Simulation summary

compound & space group & functional & result \\
\hline
Ba-Ag-Ga compound Ba$_5$Ag$_2$Ga & I4/mcm, #140 & DFT (r2SCAN) & n(Ba 5p) per atom summed over filled states 6.0; Ba 5p-band center vs. E$_F$ (occupied states) -14.57 eV; n(Ag 4d) per atom summed over filled states 9.9; Ag 4d-band center vs. E$_F$ (occupied states) -5.04 eV; n(Ga 4s) per atom summed over filled states 1.7; Ga 4s-band center vs. E$_F$ (occupied states) -5.43 eV \\
AgPdTi2F11 & C2/m & DFT (r2SCAN) & n(Ag 4d) per atom summed over filled states 9.9; occupied Ag 4d band centre relative to the VBM -0.77 eV; n(Pd 4d) per atom summed over filled states 8.2; occupied Pd 4d band centre relative to the VBM -2.43 eV; n(Ti 3d) per atom summed over filled states 1.7; occupied Ti 3d band centre relative to the VBM -5.69 eV \\
Mg-Sn-Bi compound Mg$_8$SnBi$_2$ & C2/m, #12 & DFT (r2SCAN) & n(Sn 5s) per atom summed over filled states 1.8; Sn 5s-band center vs. E$_F$ (occupied states) -7.54 eV; n(Sn 5p) per atom summed over filled states 4.1; Sn 5p-band center vs. E$_F$ (occupied states) -2.83 eV; n(Bi 6s) per atom summed over filled states 1.9; Bi 6s-band center vs. E$_F$ (occupied states) -11.35 eV \\
Ca1 O6 Te1 Zr1 & P$\bar{3}$1c, #163 & DFT (r2SCAN) & n(O 2p) per atom summed over filled states 5.0; occupied O 2p band centre relative to the VBM -1.81 eV \\
LaP$_3$O$_9$·3H$_2$O & P$\bar{6}$, #174 & DFT (r2SCAN) & n(La 5d) per atom summed over filled states 1.0; occupied La 5d band centre relative to the VBM -3.51 eV; n(La 4f) per atom summed over filled states 0.2; occupied La 4f band centre relative to the VBM -2.37 eV; n(H 1s) per atom summed over filled states 0.3; occupied H 1s band centre relative to the VBM -6.13 eV \\
F6 Ge1 Pd1 & P$\bar{3}$1c, #163 & DFT (r2SCAN) & n(Pd 4d) per atom summed over filled states 8.2; occupied Pd 4d band centre relative to the VBM -1.13 eV; n(Ge 4s) per atom summed over filled states 0.5; occupied Ge 4s band centre relative to the VBM -8.28 eV; n(Ge 4p) per atom summed over filled states 0.7; occupied Ge 4p band centre relative to the VBM -5.48 eV \\
lanthanum rhodium zinc phosphide (La$_2$Rh$_4$ZnP$_3$) & P$\bar{4}$m2, #115 & DFT (r2SCAN) & n(Zn 3d) per atom summed over filled states 9.9; Zn 3d-band center vs. E$_F$ (occupied states) -7.77 eV; n(P 3p) per atom summed over filled states 3.6; P 3p-band center vs. E$_F$ (occupied states) -4.53 eV \\
cesium indium tin bromide (CsIn$_2$Sn$_2$Br$_7$) & Imm2, #44 & r2SCAN+rVV10 & n(Cs 5p) per atom summed over filled states 6.0; occupied Cs 5p band centre relative to the VBM -8.33 eV; n(In 5s) per atom summed over filled states 1.8; occupied In 5s band centre relative to the VBM -3.13 eV; n(In 5p) per atom summed over filled states 0.9; n(Sn 5s) per atom summed over filled states 1.8 \\
ordered Pd$_3$In$_{1.5}$Ga$_{0.5}$ & P2$_1$/m, #11 & DFT (r2SCAN) & n(Ga 4s) per atom summed over filled states 1.1; Ga 4s-band center vs. E$_F$ (occupied states) -7.32 eV; n(Ga 4p) per atom summed over filled states 2.1; Ga 4p-band center vs. E$_F$ (occupied states) -3.88 eV \\
CH$_5$MnO$_4$P & Pnma, #62 & r2SCAN+rVV10 & n(P 3p) per atom summed over filled states 1.2; occupied P 3p band centre relative to the VBM -6.75 eV; n(O 2p) per atom summed over filled states 5.1; occupied O 2p band centre relative to the VBM -4.93 eV \\
lanthanum iridium oxide (La$_3$Ir$_2$O) & C2/c, #15 & DFT (r2SCAN) & n(O 2p) per atom summed over filled states 4.7; O 2p-band center vs. E$_F$ (occupied states) -4.70 eV \\
Sc-Ni-In compound Sc$_6$NiIn$_2$ & P$\bar{6}$2m, #189 & DFT (r2SCAN) & n(Sc 3d) per atom summed over filled states 1.8; Sc 3d-band center vs. E$_F$ (occupied states) -1.27 eV; n(Ni 3d) per atom summed over filled states 8.8; Ni 3d-band center vs. E$_F$ (occupied states) -2.24 eV; n(In 5s) per atom summed over filled states 1.3; In 5s-band center vs. E$_F$ (occupied states) -5.73 eV \\
Ca4SbI5 & C2/m & r2SCAN+rVV10 & n(Sb 5s) per atom summed over filled states 1.8; occupied Sb 5s band centre relative to the VBM -8.00 eV; n(Sb 5p) per atom summed over filled states 5.1; occupied Sb 5p band centre relative to the VBM -0.91 eV; n(I 5p) per atom summed over filled states 5.7; occupied I 5p band centre relative to the VBM -3.19 eV \\
Bi2 La4 N2 P1 & C2/m, #12 & r2SCAN+rVV10 & n(La 5d) per atom summed over filled states 1.8; La 5d-band center vs. E$_F$ (occupied states) -2.35 eV; n(La 4f) per atom summed over filled states 0.2; La 4f-band center vs. E$_F$ (occupied states) -1.42 eV; n(Bi 6s) per atom summed over filled states 1.7; Bi 6s-band center vs. E$_F$ (occupied states) -10.24 eV \\
C9H9N3O2S2 & P-1 & r2SCAN+rVV10 & n(C 2p) per atom summed over filled states 2.8; occupied C 2p band centre relative to the VBM -4.73 eV; n(H 1s) per atom summed over filled states 0.6; occupied H 1s band centre relative to the VBM -5.58 eV; n(O 2p) per atom summed over filled states 4.8; occupied O 2p band centre relative to the VBM -3.39 eV \\
Ca-Y-Pt compound CaYPt$_{10}$ & Pmmm, #47 & DFT (r2SCAN) & n(Y 4d) per atom summed over filled states 1.8; Y 4d-band center vs. E$_F$ (occupied states) -3.29 eV; n(Pt 5d) per atom summed over filled states 9.0; Pt 5d-band center vs. E$_F$ (occupied states) -3.38 eV \\
Sr-Rh-Zn compound Sr$_3$Rh$_2$Zn$_9$ & Immm, #71 & DFT (r2SCAN) & n(Rh 4d) per atom summed over filled states 8.9; Rh 4d-band center vs. E$_F$ (occupied states) -2.15 eV; n(Zn 3d) per atom summed over filled states 10; Zn 3d-band center vs. E$_F$ (occupied states) -7.41 eV \\
Y3NiSn5 & P-62m & DFT (r2SCAN) & n(Y 4d) per atom summed over filled states 2.2; Y 4d-band center vs. E$_F$ (occupied states) -2.48 eV; n(Ni 3d) per atom summed over filled states 9.0; Ni 3d-band center vs. E$_F$ (occupied states) -1.93 eV; n(Sn 5s) per atom summed over filled states 1.4; Sn 5s-band center vs. E$_F$ (occupied states) -7.67 eV \\
scandium zirconium ruthenium boride (Sc$_2$ZrRu$_5$B$_2$) & P4/mbm, #127 & DFT (r2SCAN) & n(B 2p) per atom summed over filled states 2.4; B 2p-band center vs. E$_F$ (occupied states) -3.89 eV \\
Ni-Pt compound Ni$_3$Pt$_4$ & R3, #146 & DFT (r2SCAN) & n(Ni 3d) per atom summed over filled states 8.7; Ni 3d-band center vs. E$_F$ (occupied states) -2.18 eV; n(Pt 5d) per atom summed over filled states 9.0; Pt 5d-band center vs. E$_F$ (occupied states) -3.71 eV \\
lanthanum rhodium bismuth arsenide (La$_2$Rh$_4$BiAs$_3$) & P$\bar{4}$m2, #115 & DFT (r2SCAN) & n(As 4p) per atom summed over filled states 3.4; As 4p-band center vs. E$_F$ (occupied states) -4.19 eV \\
cubic Ba2InZrO6 & Fm-3m & DFT (r2SCAN) & n(Ba 5p) per atom summed over filled states 5.9; Ba 5p-band center vs. E$_F$ (occupied states) -10.52 eV; n(In 5s) per atom summed over filled states 0.5; In 5s-band center vs. E$_F$ (occupied states) -4.81 eV; n(In 5p) per atom summed over filled states 0.7; In 5p-band center vs. E$_F$ (occupied states) -2.92 eV \\
P3 S1 Y4 & I4/mmm, #139 & DFT (r2SCAN) & n(Y 4d) per atom summed over filled states 2.0; n(P 3p) per atom summed over filled states 4.0; P 3p-band center vs. E$_F$ (occupied states) -3.05 eV; n(S 3p) per atom summed over filled states 4.7; S 3p-band center vs. E$_F$ (occupied states) -4.96 eV \\
Nb1 P1 S6 & I4$_1$/acd, #142 & r2SCAN+rVV10 & n(Nb 4d) per atom summed over filled states 3.8; n(P 3p) per atom summed over filled states 2.8; n(S 3p) per atom summed over filled states 4.3; occupied S 3p band centre relative to the VBM -3.10 eV \\
Er1 K1 O12 P4 & P2$_1$, #4 & DFT (r2SCAN) & n(K 3p) per atom summed over filled states 6.0; occupied K 3p band centre relative to the VBM -10.79 eV; n(Er 5d) per atom summed over filled states 1.1; occupied Er 5d band centre relative to the VBM -3.81 eV; n(P 3p) per atom summed over filled states 1.1; occupied P 3p band centre relative to the VBM -5.78 eV \\
LaY2Pd2AgIn3 & Amm2 & DFT (r2SCAN) & n(Pd 4d) per atom summed over filled states 9.3; Pd 4d-band center vs. E$_F$ (occupied states) -3.25 eV; n(Ag 4d) per atom summed over filled states 9.7; Ag 4d-band center vs. E$_F$ (occupied states) -5.48 eV; n(In 5s) per atom summed over filled states 1.2; In 5s-band center vs. E$_F$ (occupied states) -5.68 eV \\
C$_{12}$H$_{11}$ClO & Cc, #9 & r2SCAN+rVV10 & n(C 2p) per atom summed over filled states 2.7; occupied C 2p band centre relative to the VBM -4.88 eV; n(H 1s) per atom summed over filled states 0.7; occupied H 1s band centre relative to the VBM -5.23 eV; n(O 2p) per atom summed over filled states 4.6; occupied O 2p band centre relative to the VBM -3.33 eV \\
calcium nickel iridium germanide (Ca$_2$NiIr$_3$Ge$_4$) & P$\bar{4}$m2, #115 & DFT (r2SCAN) & n(Ni 3d) per atom summed over filled states 8.9; Ni 3d-band center vs. E$_F$ (occupied states) -2.13 eV; n(Ir 5d) per atom summed over filled states 8.2; Ir 5d-band center vs. E$_F$ (occupied states) -3.14 eV; n(Ge 4s) per atom summed over filled states 1.5; Ge 4s-band center vs. E$_F$ (occupied states) -9.49 eV \\
K2 O6 Pt1 Se2 & C2/m, #12 & r2SCAN+rVV10 & n(O 2p) per atom summed over filled states 4.9; occupied O 2p band centre relative to the VBM -3.85 eV \\
As2 Ca3 F1 & C2/c, #15 & DFT (r2SCAN) & n(As 4s) per atom summed over filled states 1.8; occupied As 4s band centre relative to the VBM -9.52 eV; n(As 4p) per atom summed over filled states 4.7; occupied As 4p band centre relative to the VBM -1.41 eV; n(F 2p) per atom summed over filled states 5.8; occupied F 2p band centre relative to the VBM -6.64 eV \\
tetragonal CsAg2CeF8 & I422 & DFT (r2SCAN) & n(Ce 4f) per atom summed over filled states 0.8; Ce 4f-band center vs. E$_F$ (occupied states) -2.96 eV; n(F 2p) per atom summed over filled states 5.6; F 2p-band center vs. E$_F$ (occupied states) -3.62 eV \\
francium sodium aluminum fluoride (Fr$_2$NaAl$_3$F$_{12}$) & R$\bar{3}$m, #166 & DFT (r2SCAN) & n(Al 3p) per atom summed over filled states 0.5; occupied Al 3p band centre relative to the VBM -3.49 eV; n(F 2p) per atom summed over filled states 5.7; occupied F 2p band centre relative to the VBM -1.71 eV \\